DFT results

ZnHgMg$_3$Se$_5$ (R3m, #160), at the lattice parameters of Mg$_3$HgZnS$_5$
functional: HSE06
mean distance to the closest neighbouring atom: 2.434 Å
mean bond length between the Se site and its 4 nearest neighbours: 2.456 Å

SrLi6Zn4 (P-6m2), on the lattice of SrMg6Zn4
functional: r²SCAN
mean distance to the closest neighbouring atom: 2.790 Å
avg. 1NN shell distance (Li site): 3.062 Å

Pd$_3$Ta (Pmmn, #59), at the lattice parameters of TaNi$_3$
functional: r²SCAN
mean distance to the closest neighbouring atom: 2.529 Å
mean bond length between the Pd site and its 12 nearest neighbours: 2.569 Å

Ga$_2$B$_2$N$_3$P (R3m, #160), at the lattice parameters of In$_2$B$_2$N$_3$P
functional: r2SCAN+rVV10
mean distance to the closest neighbouring atom: 1.745 Å
avg. 1NN shell distance (Ga site): 1.893 Å

NaC9H7O7 (P-1), -1.5% uniaxial strain along [001], other dimensions held
functional: r²SCAN
mean distance to the closest neighbouring atom: 1.193 Å
shortest O nearest-neighbour distance: 0.972 Å

NbAlSr$_2$O$_6$ (Fm$\bar{3}$m, #225), +3.6% strain along the [111] axis, no transverse cell relaxation
functional: HSE06
mean distance to the closest neighbouring atom: 2.109 Å
shortest Sr nearest-neighbour distance: 2.747 Å
longest Sr bond length in the first coordination shell: 2.831 Å

Cr$_5$Ge (Cmmm, #65), at the lattice parameters of Cr$_5$Si
functional: r²SCAN
mean distance to the closest neighbouring atom: 2.396 Å
mean bond length between the Ge site and its 14 nearest neighbours: 2.617 Å

GaInCuAgSe$_4$ (I$\bar{4}$, #82), (100) plane strained biaxially by +3%, remaining dimensions unchanged
functional: HSE06
mean distance to the closest neighbouring atom: 2.525 Å
shortest In nearest-neighbour distance: 2.647 Å
longest In bond length in the first coordination shell: 2.650 Å

triclinic BeAu2SiTeSe3 (P1, no. 1), in the BeAg2SiTeSe3 lattice
functional: GGA-PBEsol
mean distance to the closest neighbouring atom: 2.356 Å
mean bond length between the Au site and its 4 nearest neighbours: 2.691 Å

Co$_4$FeNi$_5$ (P4/mmm, #123), at the lattice parameters of Mn$_5$FeCo$_4$
functional: GGA-PBEsol
mean distance to the closest neighbouring atom: 2.418 Å
avg. 1NN shell distance (Ni site): 2.516 Å

C (R$\bar{3}$m, #166), under +1.2% shear between [1$\bar{1}$00] and [11$\bar{2}$0]
functional: r2SCAN+rVV10
mean distance to the closest neighbouring atom: 1.412 Å
shortest C nearest-neighbour distance: 1.412 Å
longest C bond length in the first coordination shell: 1.423 Å

Cs$_2$Cd$_2$PBi (P4mm, #99), at the lattice parameters of Cs$_2$Cd$_2$AsBi
functional: r²SCAN
mean distance to the closest neighbouring atom: 3.170 Å
mean bond length between the P site and its 4 nearest neighbours: 2.829 Å

AlB2 (P6/mmm), +2% uniaxial strain along [1-100], other dimensions held
functional: r²SCAN
mean distance to the closest neighbouring atom: 1.954 Å
shortest B nearest-neighbour distance: 1.739 Å
longest B bond length in the first coordination shell: 1.761 Å

NiPt$_2$Co$_2$ (Imm2, #44), (001) plane strained biaxially by -2.25%, remaining dimensions unchanged
functional: GGA-PBEsol
mean distance to the closest neighbouring atom: 2.430 Å
shortest Ni nearest-neighbour distance: 2.336 Å
longest Ni bond length in the first coordination shell: 2.965 Å

PbSr$_2$Ba$_3$O$_6$ (C2, #5), at the lattice parameters of Ba$_3$Sr$_2$CaO$_6$
functional: HSE06
mean distance to the closest neighbouring atom: 2.511 Å
mean bond length between the Pb site and its 6 nearest neighbours: 2.677 Å

IrGe (Pnma, #62), under +1.8% shear between [100] and [001]
functional: r²SCAN
mean distance to the closest neighbouring atom: 2.480 Å
shortest Ge nearest-neighbour distance: 2.477 Å
longest Ge bond length in the first coordination shell: 2.614 Å

Ni$_3$PtFe$_3$Mn (Imm2, #44), (001) plane strained biaxially by +1%, remaining dimensions unchanged
functional: r²SCAN
mean distance to the closest neighbouring atom: 2.542 Å
shortest Fe nearest-neighbour distance: 2.514 Å
longest Fe bond length in the first coordination shell: 2.655 Å

4Hc-TaSe2 (P63mc), +6.75% shear strain between [11-20] and [0001]
functional: r2SCAN+D3(BJ)
mean distance to the closest neighbouring atom: 2.592 Å
shortest Se nearest-neighbour distance: 2.591 Å
longest Se bond length in the first coordination shell: 2.595 Å

RuVLiSi (F$\bar{4}$3m, #216), at the lattice parameters of LiTaRuSi
functional: GGA-PBEsol
mean distance to the closest neighbouring atom: 2.592 Å
mean bond length between the V site and its 8 nearest neighbours: 2.592 Å

C$_4$H$_8$N$_3$O$_4$As (P1, #1), at the lattice parameters of C$_4$H$_8$N$_3$O$_4$P
functional: HSE06+D3
mean distance to the closest neighbouring atom: 1.171 Å
mean bond length between the As site and its 4 nearest neighbours: 1.640 Å

Mn$_2$VGe (P4/mmm, #123), (100) plane strained biaxially by +2.4%, remaining dimensions unchanged
functional: GGA-PBEsol
mean distance to the closest neighbouring atom: 2.491 Å
shortest Ge nearest-neighbour distance: 2.491 Å
longest Ge bond length in the first coordination shell: 2.529 Å

In$_5$SiS$_4$ (I4/m, #87), at the lattice parameters of Sc$_5$SiS$_4$
functional: GGA-PBEsol
mean distance to the closest neighbouring atom: 2.560 Å
mean bond length between the In site and its 6 nearest neighbours: 2.604 Å

Al$_2$AgPd$_6$ (Fmmm, #69), at the lattice parameters of Pd$_6$CuAl$_2$
functional: r²SCAN
mean distance to the closest neighbouring atom: 2.576 Å
mean bond length between the Ag site and its 12 nearest neighbours: 2.697 Å

Au$_3$NiHf$_8$ (P4/mmm, #123), at the lattice parameters of Hf$_8$NiCu$_3$
functional: r²SCAN
mean distance to the closest neighbouring atom: 2.841 Å
mean bond length between the Au site and its 12 nearest neighbours: 2.977 Å

InZr$_3$ (P6$_3$/mmc, #194), at the lattice parameters of Ti$_3$In
functional: r²SCAN
mean distance to the closest neighbouring atom: 2.911 Å
mean bond length between the Zr site and its 12 nearest neighbours: 2.944 Å

GaIn$_2$Mg$_3$Sr$_3$ (P$\bar{6}$2m, #189), at the lattice parameters of Ca$_3$Mg$_3$In$_2$Ga
functional: r²SCAN
mean distance to the closest neighbouring atom: 3.039 Å
mean bond length between the Sr site and its 11 nearest neighbours: 3.412 Å

AlTi$_4$N$_3$ MAX phase, under +3.6% shear between [1$\bar{1}$00] and [11$\bar{2}$0]
functional: r²SCAN
mean distance to the closest neighbouring atom: 2.164 Å
shortest Al nearest-neighbour distance: 2.822 Å
longest Al bond length in the first coordination shell: 3.028 Å

AlNi$_6$Mn (P4/mmm, #123), at the lattice parameters of MnNi$_6$In
functional: r²SCAN
mean distance to the closest neighbouring atom: 2.554 Å
mean bond length between the Al site and its 12 nearest neighbours: 2.556 Å

Ga$_2$Y$_2$Sc$_3$N$_7$ (R3m, #160), at the lattice parameters of Sc$_3$In$_2$Ga$_2$N$_7$
functional: HSE06
mean distance to the closest neighbouring atom: 2.210 Å
mean bond length between the Y site and its 6 nearest neighbours: 2.322 Å

Pb2MgCdSn2Se6 (C2), -1.5% biaxial strain in the (010) plane, other dimensions held
functional: HSE06
mean distance to the closest neighbouring atom: 2.824 Å
shortest Se nearest-neighbour distance: 2.736 Å
longest Se bond length in the first coordination shell: 3.161 Å

Zr$_3$Hf$_5$N$_8$ (P2/m, #10), (001) plane strained biaxially by -2.25%, remaining dimensions unchanged
functional: r²SCAN
mean distance to the closest neighbouring atom: 2.217 Å
shortest Hf nearest-neighbour distance: 2.200 Å
longest Hf bond length in the first coordination shell: 2.238 Å

PtPd$_2$Co$_2$ (I4mm, #107), at the lattice parameters of Co$_2$Pd$_2$Ni
functional: GGA-PBEsol
mean distance to the closest neighbouring atom: 2.480 Å
mean bond length between the Pt site and its 12 nearest neighbours: 2.627 Å